Si(111):Cl with one Cl per top Si, etch step (*Si)SiCl3 → *SiCl + SiCl2(g) (SiCl2 leaving; once the site has reacted with 2 HCl), simulation cell with a 1.15 nm² cross-section parallel to the surface by r2SCAN+rVV10 (remark: this method missed its lab check on barriers; includes the strain of a crowded layer) => activation energy barrier 0.43 eV, reverse barrier from an intermediate 0.49 eV, largest cumulative energy rise from any state to a later one on the reaction and desorption pathway 0.48 eV
α-AlF3(01-12) at its sixfold-coordinated site, ligand transfer F* + Al(CH3)3 → CH3* + AlF(CH3)2, which hands CH3 to a top Al atom (originally bonded to 6 F), simulation cell with a 1.92 nm² cross-section parallel to the surface by ωB97M-V//r2SCAN+rVV10 (remark: r2SCAN+rVV10 missed its lab check on barriers; a higher saddle may lie on the way; a lower path may exist; much of the barrier may be the way back from a partly reacted state; the saddle may be that of another motion) => ΔE‡ relative to the adsorbed state 1.65 eV, transition-state energy relative to the separated reactants -0.21 eV, Ea,rev (from the adsorbed products) 1.80 eV, largest cumulative energy rise from any state to a later one on the reaction and desorption pathway 1.95 eV
α-cristobalite SiO2(101) with 4.9 Cl per nm², reaction Cl* + BuSH → SBu* + HCl (BuSH = butanethiol), 1.63 nm² cell by HSE06-D3(BJ)//r2SCAN+rVV10 (remark: r2SCAN+rVV10 missed its lab check on barriers) => ΔE‡ (from the adsorbed state) 1.42 eV, transition-state energy relative to the separated reactants 0.94 eV
β-Si3N4(0001) surface with 6.0 NH2 and 6.0 NH groups per nm², etch step (*N)2(*NH)Si(NH2) + COF2(g) → (*N)2(*NH)SiF + NH2(COF)(g) (COF2 replacing NH2), simulation cell with a 1.50 nm² cross-section parallel to the surface by rev-vdW-DF2//r2SCAN+rVV10 (remark: r2SCAN+rVV10 missed its lab check on barriers; a barrierless path may exist) => ΔE‡ relative to the adsorbed state 0.58 eV, transition-state energy relative to the separated reactants 0.03 eV, Ea,rev (from the adsorbed products) 2.28 eV, largest cumulative energy rise from any state to a later one on the reaction and desorption pathway 0.64 eV
hydroxylated MgO (111) surface carrying 13.1 bridging OH per square nanometre, reaction O-H* + Hf(NMe2)4 → O-Hf(NMe2)3* + HNMe2 (first ligand exchange), cell cross-section 0.91 nm² parallel to the surface by r2SCAN+rVV10 (remark: this method missed its lab check on barriers; crowded by its periodic images) => transition-state energy relative to the adsorbed state 0.35 eV, transition-state energy relative to the separated reactants -0.72 eV, activation energy of the reverse reaction starting from the adsorbed products 1.26 eV
(2×1)-reconstructed Si0.5Ge0.5(100) with each dimer atom capped by one H, reaction Ru(tmm)(CO)3 → Ru(tmm)(CO)2* + CO (Ru(tmm)(CO)3 = tricarbonyl(trimethylenemethane)ruthenium), cell footprint 1.22 nm² by optB88-vdW//r2SCAN+rVV10 (remark: r2SCAN+rVV10 missed its lab check on barriers; one random arrangement of the alloy) => ΔE‡ (from the adsorbed state) 1.60 eV, transition-state energy relative to the separated reactants 1.05 eV
hydroxylated monoclinic ZrO2(-111), with 4.5 bridging OH per nm², reaction O-H* + MoCp2H2 → O-MoH2(C5H5)* + CpH (MoCp2H2 = bis(cyclopentadienyl)dihydridomolybdenum), 1.33 nm² cell by r2SCAN+rVV10 (remark: this method missed its lab check on barriers; includes a rearrangement of the surface) => ΔE‡ (from the adsorbed state) 1.57 eV
otherwise H-covered 4H-SiC(000-1) with bilayer steps, reaction SiH3* → SiH2* + H* (decomposition of an adsorbed fragment; the group's H moves to a surface Si atom that is two bonds from its site) at two neighbouring atoms of a step's edge (Si-SiH3 and bare Si), 2.62 nm² cell by ωB97M-V//r2SCAN+rVV10 with a CCSD(T) cluster correction (remark: r2SCAN+rVV10 missed its lab check on barriers) => barrier height 0.70 eV, activation energy of the reverse reaction 0.82 eV
bare W(110), reaction HCOOH → CHO2* + H* (by C-H scission), 1.13 nm² cell by rev-vdW-DF2//r2SCAN+rVV10 (remark: r2SCAN+rVV10 missed its lab check on barriers) => ΔE‡ (from the adsorbed state) 0.50 eV, transition-state energy relative to the separated reactants -1.28 eV
clean (0001) surface of cobalt, reaction MoOCl4 → MoOCl3* + Cl*, cell footprint 0.84 nm² by optB88-vdW//r2SCAN+rVV10 (remark: r2SCAN+rVV10 missed its lab check on barriers; a lower path may exist; its electronic state is in doubt; the adsorbed molecule has a nearly broken bond) => ΔE‡ (from the adsorbed state) 0.17 eV
amorphous HfO2 with 6.7 OH per 100 Å² of surface, reaction C2H5O* + H2O → EtOH + OH* at a full inhibitor layer of ethanol (bound by EtOH + OH* → C2H5O* + H2O; 5.9 per nm²), cell footprint 1.19 nm² by rev-vdW-DF2//r2SCAN+rVV10 (remark: r2SCAN+rVV10 missed its lab check on layers' densities and losses; one patch of a glass that a learned potential made; the reference surface relaxed to a lower form) => ΔE‡ (from the adsorbed state) 0.70 eV, transition-state energy relative to the separated reactants -0.26 eV, reaction energy with the products still adsorbed, referenced to the separated reactants -0.38 eV, ΔE, separated reactants → separated products 0.16 eV, gaseous product desorption energy 0.54 eV
H-covered Ge(110), reaction GeH4(g) + H* → GeH3* + H2(g) (exchange with a surface group; the molecule's Ge atom gives one of its own H atoms to the leaving group, and takes the surface's) at a surface Ge atom, 1.36 nm² cell by ωB97M-V//r2SCAN+rVV10 (remark: not checked against measurements; the saddle covers only part of the step) => transition-state energy relative to the adsorbed state 2.24 eV, transition-state energy relative to the separated reactants 2.06 eV, activation energy of the reverse reaction starting from the adsorbed products 2.45 eV, max(Ej − Ei) over all states i and later states j of the reaction path, including the desorbed state 2.24 eV
clean (0001) surface of ruthenium, reaction C2H3O2* → CH3* + CO2 at a full inhibitor layer of acetic acid (bound by AcOH → C2H3O2* + ½ H2; 7.6 per nm²), cell footprint 1.57 nm² by rev-vdW-DF2//r2SCAN+rVV10 (remark: r2SCAN+rVV10 missed its lab check on layers' densities and losses; other bonds change too) => activation energy Ea 3.03 eV, ΔE_rxn to the separated products 1.17 eV
clean aluminum (111) surface, reaction MoO2Cl2 → MoOCl2* + O* (dissociative adsorption), cell cross-section 1.10 nm² parallel to the surface by rev-vdW-DF2//r2SCAN+rVV10 (remark: r2SCAN+rVV10 missed its lab check on barriers; a barrierless path may exist; a higher saddle may lie on the way; a lower path may exist; a structure isn't fully relaxed; other bonds change too; the saddle covers only a later part of the step) => forward barrier from the beginning of the reaction path 0.07 eV
fluorinated α-Al2O3 (0001) surface with an F coverage of 15.3 nm⁻², ligand transfer F* + SiCl3(CH3) → Cl* + SiFCl2(CH3), which hands Cl to a top Al atom (originally bonded to 3 O and 3 F), simulation cell with a 1.37 nm² cross-section parallel to the surface by HSE06-D3(BJ)//r2SCAN+rVV10 (remark: r2SCAN+rVV10 missed its lab check on barriers; a higher saddle may lie on the way; a surface atom is also pulled from its site) => ΔE‡ relative to the adsorbed state 3.12 eV, transition-state energy relative to the separated reactants 2.67 eV, Ea,rev (from the adsorbed products) 1.05 eV, largest cumulative energy rise from any state to a later one on the reaction and desorption pathway 3.12 eV
clean GaN(10-10) surface, reaction NH2N(CH3)2(g) → NH2* + N(CH3)2* (dissociative adsorption; NH2 goes to the N atom and N(CH3)2 to the Ga atom) at two top atoms that surface each other across a trough (bare Ga and bare N), cell cross-section 1.32 nm² parallel to the surface by rev-vdW-DF2//r2SCAN+rVV10 (remark: r2SCAN+rVV10 missed its lab check on barriers) => transition-state energy relative to the adsorbed state 2.38 eV, transition-state energy relative to the separated reactants 0.28 eV, activation energy of the reverse reaction 1.58 eV